[DFT-HSE06] NaTlS3 (space group Cm), Cl substituting for S (next to 2 S), 1 in 18: computed widest gap near the Fermi level = 1.305 eV, computed gap between filled and empty levels = 0.000 eV
[r²SCAN+D3(BJ)-ATM] CaSrI4 (space group No. 10), Te substituting for I (Te_I) (next to 1 Ca and 2 Sr), 1 in every 16 substituted: computed widest gap near the Fermi level = 2.847 eV, computed gap between filled and empty levels = 0.706 eV